{"compound": "Co2AuSe4", "space_group": "I41/amd, tetragonal", "system": "neutral vacancy on the gold sublattice, cell size N_atoms = 28", "method": "MS1", "density of states within about 0.4 eV of the Fermi level [states/eV per atom]": 0.405}
{"compound": "YRhPtSi2", "space_group": "Cmme, orthorhombic", "method": "HSE", "density of states within about 0.4 eV of the Fermi level [states/eV per atom]": 0.259}
{"compound": "ZrTiPd", "space_group": "I4mm, tetragonal", "system": "(100) slab, 7.9 Å thick film", "method": "r²SCAN", "density of states within about 0.2 eV of the Fermi level [states/eV per atom]": 0.889}
{"compound": "rhombohedral BiAlO3", "space_group": "R3c", "system": "Li substituting for Bi, 1 in 8", "method": "r²SCAN", "substitution energy [eV]": 1.7}
{"compound": "Nb14VSn", "space_group": "P4/mmm", "system": "Ta substituting for Nb (site 3 of 5), 1 in 28", "method": "r²SCAN", "density of states within about 0.4 eV of the Fermi level [states/eV per atom]": 1.106}
{"compound": "hexagonal WC", "method": "optB88-vdW", "density of states within about 0.4 eV of the Fermi level [states/eV per atom]": 0.167}
{"compound": "BaLaTi2O5", "space_group": "P4/mmm, tetragonal", "system": "neutral native lanthanum interstitial, cell size N_atoms = 36", "method": "r2SCAN-L", "density of states within about 0.4 eV of the Fermi level [states/eV per atom]": 0.388}
{"compound": "Mg2In4AlZnSn4", "space_group": "I222, orthorhombic", "method": "PET-MAD-S 1.6 (machine-learned potential)", "highest zone-centre vibration of the computed cell [cm⁻¹]": 232.6, "energy of mixing from MgIn2ZnSn2 and MgIn2AlSn2 in the Ibam structure [meV/atom]": -0.330}
{"compound": "WB4", "space_group": "P63/mmc", "system": "(10-10) surface, 5.1 Å film", "method": "SevenNet-l3i5 (machine-learned potential)", "surface energy [J/m²]": 2.3}
{"compound": "Ag7Sn3", "space_group": "C2/m, monoclinic", "method": "r²SCAN", "mean distance from Sn to its 12 nearest neighbours [Å]": 3.031}
{"compound": "TaW2N3", "space_group": "P3m1, trigonal", "system": "oxygen replacing nitrogen (site 3 of 6), 1 in every 24 substituted", "method": "r²SCAN", "density of states within about 0.4 eV of the Fermi level [states/eV per atom]": 0.591}
{"compound": "Mg6Ga5Al", "space_group": "Immm, orthorhombic", "system": "neutral vacancy on the gallium sublattice (site 3 of 3), pure-element reservoirs, 36-atom supercell", "method": "optB88-vdW", "remark": "doubtful: it includes the strain energy of another functional's geometry", "formation energy [eV]": 1.0}
{"compound": "Ca2NiTe4O10Cl2", "space_group": "P-1, triclinic", "system": "bismuth replacing tellurium (4-fold site), 1 in every 8 substituted", "method": "TM", "net spin moment of the cell [μB]": 3, "largest spin moment on one atom [μB]": 1.573}
{"compound": "Zn2PbMnO6", "space_group": "R3, rhombohedral", "method": "PBEsol+U", "volume [Å³ per atom]": 11}
{"compound": "Ga6N4PAs", "space_group": "P3m1, trigonal", "system": "neutral native gallium interstitial, pure-element reservoirs, 36-atom supercell", "method": "PBEsol+D3(BJ)", "remark": "doubtful: it includes the strain energy of another functional's geometry", "formation energy [eV]": 1.2}
{"compound": "NbRh5", "space_group": "Cmmm, orthorhombic", "system": "(100) slab, 7.7 Å thick film", "method": "DFT-LDA", "density of states within about 0.2 eV of the Fermi level [states/eV per atom]": 1.363}
{"compound": "Co2AlSi", "space_group": "Fm-3m, cubic", "method": "GGA-PBEsol", "bulk modulus [GPa]": 221}
{"compound": "Ba5P3", "space_group": "P63/mcm, hexagonal", "method": "r²SCAN", "formation energy [eV per atom]": -1.1}
{"compound": "ZrTa3C4", "space_group": "I4/mmm, tetragonal", "system": "neutral vacancy on the carbon sublattice (next to 4 Ta and 2 Zr), cell size N_atoms = 32", "method": "r2SCAN+D3(BJ)-ATM+SOC", "density of states within about 0.4 eV of the Fermi level [states/eV per atom]": 0.299}
{"compound": "Pt6Ge3Si", "space_group": "Amm2, orthorhombic", "system": "(010) slab, 5.2 Å thick film", "method": "r2SCAN+SOC", "work function [eV]": 5.2}
{"compound": "Ga6PAs5", "space_group": "P31m, trigonal", "system": "neutral vacancy on the arsenic sublattice (site 1 of 2), cell size N_atoms = 36", "method": "HSE", "net spin moment of the cell [μB]": 1, "largest spin moment on one atom [μB]": 0.064}
{"compound": "Sc4Ni2ZnGa", "space_group": "R-3m, rhombohedral", "method": "GGA-PBEsol", "elastic constant C33 [GPa]": 173.3, "elastic constant C44 [GPa]": 40.42, "Poisson's ratio (Hill average)": 0.313, "longitudinal speed of sound in a polycrystal [km/s]": 5.453, "transverse speed of sound in a polycrystal [km/s]": 2.845, "elastic Debye temperature [K]": 371.1}
{"compound": "Bi2SSe2", "space_group": "C2/m, monoclinic", "method": "r2SCAN+D3(BJ)", "volume [Å³ per atom]": 28}
{"compound": "K2NaCrH6", "space_group": "Fm-3m, cubic", "system": "(110) slab, 8.5 Å thick film", "method": "GAM", "ionization energy [eV]": 4.3}
{"compound": "two-layer pseudowollastonite (CaSiO3)", "space_group": "C2/c", "system": "Lu substituting for Ca (site 2 of 2), 1 in 6", "method": "HSE", "theoretical widest gap near the Fermi level [eV]": 6.077, "theoretical gap between filled and empty levels [eV]": 0.000}
{"compound": "V2W", "space_group": "P63/mmc", "system": "(10-10) surface, 4.2 Å film", "method": "DFT-LDA", "density of states within about 0.2 eV of the Fermi level [states/eV per atom]": 1.878}
{"compound": "AuSnAs", "space_group": "C2, monoclinic", "method": "HISS", "theoretical smallest direct gap [eV]": 1.068, "hole mass (harmonic mean over directions) [m_e]": 0.204}
{"compound": "VAl5", "space_group": "P6322, hexagonal", "system": "(10-10) slab, 8.4 Å thick film", "method": "r²SCAN", "mean distance to the nearest neighbour [Å]": 2.688, "distance between the film's outermost nuclei [Å]": 6.989, "shortest distance between two atoms [Å]": 2.676}
{"compound": "TiBi2", "space_group": "Fddd, orthorhombic", "system": "(100) slab, 4.3 Å thick film", "method": "GGA-PBEsol", "theoretical band gap [eV]": 0.0}
{"compound": "Ti5ZnSb2", "space_group": "I4/mcm, tetragonal", "system": "(101) slab, 6.9 Å thick film", "method": "DFT-LDA", "work function [eV]": 3.5}
{"compound": "La4N2O3", "space_group": "C2/m, monoclinic", "system": "(010) slab, 5.5 Å thick film", "method": "r2SCAN+rVV10", "electron affinity [eV]": 1.8}
{"compound": "CdZn2SeTe2", "space_group": "I-4m2, tetragonal", "system": "(100) slab, 10.7 Å thick film", "method": "GGA-PBEsol", "ionization energy [eV]": 5.2}